First-principles data

According to GGA-PBEsol, Ni substituting for Fe in FeCo2AlC (P2/m) (1 in 6) has an average DOS within approximately ±0.4 eV of the Fermi level of 0.786 states/eV per atom, a spin polarization near the Fermi level of -10.42 %, a net spin magnetisation per cell of 3.715 μ_B and a largest local spin magnetic moment μ_spin of 0.503 μ_B.
At the r2SCAN+SOC level, Bi2Zr6As (#157) shows an average DOS within approximately ±0.4 eV of the Fermi level of 0.763 states/eV per atom.
According to HISS, CuPdRbF5 (#74) has a largest local spin magnetic moment μ_spin of 0.881 μ_B.
According to rev-vdW-DF2, Sc_Pd in pyrite-type PdSe2 (1 out of 8) has an average DOS within approximately ±0.4 eV of the Fermi level of 0.601 states/eV per atom.
According to EV93, Pb_Hf in CdI2-type HfSe2 (1 out of 9) has a computed widest gap in the density of states around EF of 0.652 eV and a computed HOMO-LUMO energy gap ΔEHL of 0.000 eV. In experiments on undoped HfSe2 (P-3m1), the band gap is 1.1 eV.
At the GGA-PBEsol level, ε-Al8Fe5 shows an average DOS within approximately ±0.4 eV of the Fermi level of 0.542 states/eV per atom, a spin polarization near the Fermi level of -49.41 % and a largest local spin magnetic moment μ_spin of 1.794 μ_B.
According to r2SCAN+SOC, a MoSi2(001) slab (#62) (12.5 Å slab) has an E_surf of 2.8 J m-2.
At the r²SCAN level, Nb3B2 (#127) shows a length of lattice vector a of 6.206 Å and a lattice parameter c of 3.294 Å. Measurements on it find a = 6.185, c = 3.28 Å (tetragonal).
At the r2SCAN+SOC level, Nb4VIr5 (P4/mmm) shows an E_form of -0.6 eV atom⁻¹.
At the r²SCAN level, Mn_Mg (13-fold site) in Ag4YMg6 (#187) (1 out of 18) shows a substitutional energy of 0.7 eV.
According to SOGGA11, AuPt5Mg6 (#10) has an average DOS within approximately ±0.4 eV of the Fermi level of 0.239 states/eV per atom.
At the MACE-MPA-0 (machine-learned potential) level, Sb_Te (next to 4 Zn) in Zn4Mg2Se3Te3 (#8) (1 out of 9) shows a substitutional energy of 1.3 eV.